r²SCAN+rVV10 predicts that monoclinic Cl₇Na₃Ru (Cm) has a ⟨q_Bader⟩(Na) of 0.89 e, a ⟨q_Bader⟩(Ru) of 1.43 e and a ⟨q_Bader⟩(Cl) of -0.58 e.
r²SCAN predicts that tetragonal CoPd₂Pt₉ (P4/mmm) has a ⟨q_Bader⟩(Co) of 0.80 e, a ⟨q_Bader⟩(Pd) of 0.18 e and a ⟨q_Bader⟩(Pt) of -0.13 e.
r²SCAN gives tetragonal CoPd₁₂Pt₃ (P4/mmm) a ⟨q_Bader⟩(Co) of 0.59 e, a ⟨q_Bader⟩(Pd) of 0.01 e and a ⟨q_Bader⟩(Pt) of -0.23 e.
r²SCAN+rVV10 predicts that CsYb3Se4 (P63/mmc) has a ⟨q_Bader⟩(Cs) of 0.77 e, a ⟨q_Bader⟩(Yb) of 1.62 e and a ⟨q_Bader⟩(Se) of -1.40 e.
r²SCAN gives tetragonal CeCu₂O₂Se₂Y (P4mm) a ⟨q_Bader⟩(Ce) of 2.00 e, a ⟨q_Bader⟩(Y) of 2.16 e, a ⟨q_Bader⟩(Cu) of 0.35 e, a ⟨q_Bader⟩(O) of -1.37 e and a ⟨q_Bader⟩(Se) of -1.06 e.
r²SCAN+U+rVV10 gives orthorhombic Cl₃CrFTl₂ (Cmmm) a ⟨q_Bader⟩(Tl) of 0.75 e, a ⟨q_Bader⟩(Cr) of 1.50 e, a ⟨q_Bader⟩(Cl) of -0.74 e and a ⟨q_Bader⟩(F) of -0.80 e.
r²SCAN gives monoclinic CrNiPd₄ (C2/m) a ⟨q_Bader⟩(Cr) of 1.01 e, a ⟨q_Bader⟩(Ni) of 0.28 e and a ⟨q_Bader⟩(Pd) of -0.32 e.
r²SCAN+rVV10 gives RbLiOsBr6 (P312) a ⟨q_Bader⟩(Rb) of 0.87 e, a ⟨q_Bader⟩(Li) of 0.90 e, a ⟨q_Bader⟩(Os) of 1.17 e and a ⟨q_Bader⟩(Br) of -0.49 e.